Computed values

ordered Li$_2$Te$_{0.5}$Se$_{0.5}$S$_2$ (C2/m) by DFT (PBEsol) → mean electron effective mass 0.35 m_e
In4Si3GeO14 (R-3m) by DFT (PBEsol) → mean electron effective mass 0.26 m_e
CInLaN$_2$O$_2$ (P3m1) by r2SCAN+rVV10 → mean electron effective mass 0.68 m_e
F$_6$GaLa (R-3) by DFT (PBEsol) → mean electron effective mass 0.81 m_e
Sr3Al2O6 (I4/mmm) by r2SCAN meta-GGA → mean electron effective mass 0.61 m_e
rock-salt NaBr (Fm-3m), +1% uniaxial strain along [110] by LDA+SOC → mean electron effective mass 0.30 m_e
BaSrCa2O4 (P4/mmm) by AM05 → mean electron effective mass 0.55 m_e
Cl$_6$InSeTl (I-4) by DFT (PBEsol) → mean electron effective mass 0.50 m_e
AgBr$_4$Cs$_3$ (Pm-3m) by DFT-LDA → mean electron effective mass 0.31 m_e
O$_6$SrTeZn$_2$ (R-3) by HSE06 hybrid DFT → mean electron effective mass 0.38 m_e
GaB2P3 (P3m1) by HSE06 hybrid DFT → mean electron effective mass 0.32 m_e
At$_6$F$_3$LaY$_2$ (Cm) by rVV10 (remark: doubtful) → mean electron effective mass 0.82 m_e
InGa5BAs7 (R3m) by HISS → mean electron effective mass 0.14 m_e
Li3NbSeTe3 (R3m) by AM05 (remark: doubtful: the gap is so narrow that the bands may be inverted) → mean electron effective mass 0.62 m_e
InLa$_2$O$_6$Sc (R-3) by MS-PBEl → mean electron effective mass 3.31 m_e
GeO$_8$S$_2$ (C2/m) by DFT-LDA → mean electron effective mass 0.81 m_e
Be2HgZnTe4 (Cm) by DFT (PBEsol) (remark: doubtful) → mean electron effective mass 0.22 m_e
Al$_2$InNP$_2$ (I-4m2) by mTASK → mean electron effective mass 0.16 m_e
CsLi$_2$Sb (Amm2) by DFT-LDA → mean electron effective mass 0.23 m_e
HfLu$_2$O$_5$ (C2/c) by DFT (PBEsol) (remark: doubtful: two programs disagree under PBEsol) → mean electron effective mass 0.45 m_e
KScSeTe (R3m) by DFT (PBEsol) → mean electron effective mass 0.59 m_e
Y2VAsO8 (I-4m2) by DFT (PBEsol) → mean electron effective mass 2.13 m_e
Mg$_2$N$_2$OSSc$_2$ (I4/mmm) by HISS → mean electron effective mass 0.35 m_e
In3VO4 (Imm2) by HISS (remark: doubtful) → mean electron effective mass 0.37 m_e